Calculated properties

amorphous Se-Ge (22 at.% Ge, balance Se) | r2SCAN+rVV10 (remark: a learned potential made the glass) | electronic dielectric constant 6.35 | static dielectric constant (electronic + ionic) 8.08